DFT results

- near-interface H interstitial in SiO$_2$/Si(111), 5.3 Å into the amorphous SiO2 from interface 2, bonded to 1 O at charge +1, bonded to 1 Si at charge -1: HISS (remark: one site in one model; the same calculation in HSE06 missed its lab check) transition level above valence band of Si (+1/-1) 1.40 eV